Formula, Case, Functional, Remark, Atomic charge of the reacting O atom at the transition state from Bader analysis [e], Atomic charge of the reacting Si atom at the transition state from Bader analysis [e], Atomic charge of the reacting Cl atom at the transition state from Bader analysis [e], Atomic charge of the reacting H atom at the transition state from Bader analysis [e]
α-quartz SiO2(0001) with 9.7 geminal OH groups per nm², "etch step (*O)2SiF2 + HCl(g) → (*O)SiClF2 + *OH (HCl breaking the Si-O back bond), cell area 1.44 nm²", r2SCAN+rVV10, the saddle covers only a later part of the step, -1.52, 3.31, -0.77, 0.65